Calculated properties

Mg on B's site next to interstitial H in BN [F-43m] (charge -2, Cs symmetry) was studied in RPBE at r²SCAN's lattice, where its d(H–B) at the defect equals 1.185 Å.